Calculated properties

Formula & Symmetry & Case & Functional & Atomic volume [Å^3/atom] \\
\hline
CsZn2F5 & Cc, monoclinic & no spin & DFT-PBE & 18.7 \\
Rb3NaW2O8 & P-3m1 & - & DFT-HSE06 & 19.2 \\